formula, space group, case, theory, remark, result
adsorbate-free GaAs(110), -, "reaction H2S(g) → SH* + H* (dissociative adsorption; SH goes to the Ga atom and H to the As atom) at two top atoms that face each other across a trough (bare Ga and bare As), cell cross-section 1.35 nm² parallel to the surface", HSE06-D3(BJ)//r²SCAN+rVV10, not checked against measurements, E_ads of the unreacted molecule (negative = bound) -0.96 eV; E_rxn (product vs. separated reactants) -0.76 eV
ordered Hf0.5Zr0.5O2, Pc, "aluminum–carbon defect pair (Al_Zr–C_O), polar orthorhombic phase, Hf and Zr in alternate (001) planes, charge 0, spin 1/2, on the O site with 1 Hf and 2 Zr at a mean 2.11 Å, about C1 symmetry, nucleus: C with 1 O at 1.48 Å, 1 Al at 1.94 Å and 1 Hf at 2.31 Å, part of the defect and with the most spin", r²SCAN on HSE06 geometries, -, ∫(ρ↑ − ρ↓) dV over the atom's Voronoi cell 0.751 electrons
"(2×1)-reconstructed Si(100) surface with one Si–OH and one Si–H per dimer, all Si–OH on the same side of the row", -, "C atom (in a molecule with no bond to the surface; bonded to 3 H and C; one of 3 alike) of intact adsorbed NEt3, adsorbed at a surface density of 0.85 × 10¹⁴ per cm²", HSE06 ΔSCF on r²SCAN+rVV10 geometries, "not checked against measurements; the surface is metastable, as it has a lower form", core-level C 1s binding-energy shift (relative to C bonded to 3 H and C in gaseous NEt3) -0.63 eV
NH3-aided aqueous reaction of water with the SiGe model cluster Si(GeH3)2(OH)-GeH3 that breaks the Si–Ge bond, -, "microsolvated by 3 additional H2O, c(etchant) = 1 mol/L, direct path without an adduct", LC-ωPBE-D3(BJ)/SMD//B3LYP-D4, this method missed its lab check; the change with temperature is unreliable; ωB97M-V's barriers for Ge and SiGe are far above those from measured etch rates, common logarithm of the transition-state theory (TST) rate per bond per second in 1 molar etchant at 80 °C 2.4
HfO2, Pca21, "polar orthorhombic, axes b < c < a, uniaxial tension along [010], other stresses relaxed", HSE06 on r²SCAN geometries, the same calculation in r2SCAN missed its lab check, ideal tensile strength (ITS) estimate at the critical strain from r2SCAN 42.3 GPa
ordered inverse spinel SnZn2O4, P4122, palladium interstitial defect (Pd_i), r²SCAN with HSE06 band edges, a lower state may be missing; less sure for a partly filled d or f shell; the host's gap may be too narrow, (+2/+1) double donor level above the valence band 1.98 eV; (+2/+1) double donor level below the conduction band 1.29 eV; (+1/0) donor level above the valence band 2.46 eV; (+1/0) donor level below the conduction band 0.81 eV
NH3* + I* → NH2* + HI* on Mo(321) predosed to 6.3 I per nm², -, 1.11 nm² of surface per periodic cell, RPBE//rev-vdW-DF2, -, "Ea relative to separately adsorbed reactants 1.81 eV; ETS(covered) − ETS(clean), both relative to the gas phase 1.73 eV"
α-cristobalite SiO2(101) with 4.9 single silanols per nm², -, "band of the antisymmetric deformation of CH3 bonded to N (12 modes per cell) at the reacting site after the step Zn-O-H* + Hf(NMe2)4 → Zn-O-Hf(NMe2)3* + HNMe2 (earlier: ZnMe2 binds at O-H and loses Me as CH4, then H2O replaces the grafted group's Me with OH, releasing CH4), 1.6 nm² cell", r²SCAN+rVV10, such values missed their lab check in r2SCAN+rVV10; the product may have lower forms, intensity-weighted mean harmonic frequency 1483 cm-1; harmonic band position after H → D exchange 1066 cm-1
2H-MoTe2 (P63/mmc) with Nb on 4.17% of the Mo sites (5.4×10²⁰ cm⁻³), -, "bulk layered crystal, periodic array of neutral dopants, at the undoped r2SCAN+rVV10 lattice, no spin-orbit coupling", HSE06 on r²SCAN+rVV10 geometries, not checked against measurements; the sampled k-points may miss some valleys, penetration of the Fermi level into the valence band of the impurity-free host with as many holes in a uniform negative background 0.146 eV
clean Rh(111), -, "reaction RuO4 → RuO3* + O* (dissociative adsorption), cell cross-section 0.99 nm² parallel to the surface", transition-state theory on rev-vdW-DF2//r²SCAN+rVV10, r2SCAN+rVV10 missed its lab check on barriers; a barrierless path may exist; its electronic state is in doubt; r2SCAN+rVV10's magnetism here may be an artefact, log10(k/s⁻¹) from the adsorbed state at 100 °C 5.2; log10(k/s⁻¹) from the adsorbed state at 200 °C 6.8; log10(k/s⁻¹) from the adsorbed state at 300 °C 7.9; log10(k/s⁻¹) from the adsorbed state at 400 °C 8.6
anatase (TiO2), -, "nitrogen on the oxygen site (N_O), net spin moment: 0 μB for charge +7, 1 μB for charge +6", r²SCAN, it has rearranged away from the named sites; the same atoms are lower as another defect; one charge is never the lowest (negative U); an unsure charge correction; this method missed its lab check, (+7/+6) transition level above the valence band 1.04 eV; (+7/+6) transition level below the conduction band 1.49 eV
ordered Mg0.75Cd0.25Te, P-43m, "phosphorus on the cadmium site (P_Cd), ordered alloy", DD-RSH-CAM, -, "distance between P and its nearest neighbor Te in the 0 charge state 2.68 Å; P off-site displacement, q = 0 0.58 Å; distance between P and its nearest neighbor Mg in the -1 charge state 2.48 Å; P off-site displacement, q = -1 2.77 Å; distance between P and its nearest neighbor Mg in the -2 charge state 2.47 Å; P off-site displacement, q = -2 2.59 Å"
amorphous gallium zinc oxide with an atomic Ga:Zn ratio of 1:1, -, "O atom (bonded to 2 Ga and 1 Zn; 3.72 Å from the defect) at an O vacancy with one H 2.8 Å away (charge -1; as H on metal; the missing O was bonded to 2 Ga and 1 Zn; the metals nearest to the vacant site are Ga at 1.5 Å, Zn at 1.9 Å, Ga at 2.1 Å, Zn at 3.3 Å and Ga at 3.4 Å)", r²SCAN, such values missed their lab check; a learned potential made the glass; metals trap two of the electrons, NQCC C_Q for ¹⁷O 3.78 MHz; asymmetry parameter η of the electric field gradient tensor 0.85
an O vacancy near the interface of amorphous HfO2 on monolayer WS2, -, "3.0 Å into the amorphous HfO2 from interface 2, at a site bonded to 4 Hf, Fermi level at the VBM of monolayer WS2, against O2 molecules", HISS, one site in one model; a nearby site is lower; a lower state of another sort isn't counted; a lower structure may be missing; not checked against measurements, E^f (q = +2) 1.78 eV
clean Al(111), -, "band of the antisymmetric C-H stretch of CH3 bonded to Si (the lower in wavenumber of 2 such; 4 modes per cell) at the reacting site after the step SiMe3(NMe2) → SiMe3* + NMe2*, cell covering 1.1 square nanometres", r²SCAN+rVV10, such values missed their lab check in r2SCAN+rVV10; the product may have lower forms, intensity-weighted mean harmonic frequency 3071 cm-1; anharmonic vibrational frequency in the Morse approximation 2943 cm-1; harmonic band position after H → D exchange 2271 cm-1
Si on Hf's site near the interface of monoclinic HfO2(001) on amorphous SiO2, -, "3.9 Å into the monoclinic HfO2 from interface 1, at a site bonded to 7 O", HSE06, one site in one model, "net spin magnetic moment in charge state +2 0.00 μ_B; nearest-neighbor distance of the Si atom, to O, charge state +2 1.685 Å; net atomic charge on the Si atom from IAO population analysis, charge state +2 1.68 e"